Simulation summary

Formula  Functional  Remark  Minimum adatom–Ta distance in the ground-state adsorption geometry [Å]  Elevation above the unadsorbed surface's outermost atom at the energetically lowest site [Å]  Bader charge at the lowest-energy site [e]  abs(μ_spin) on the adatom (Hirshfeld, lowest site) [Bohr magnetons]
lone Co adatom on the Au-alloyed Ta(110) surface, with Au in 25% of top-layer sites  r2SCAN+rVV10  the added element's arrangement is assumed  2.40  1.49  -0.36  1.76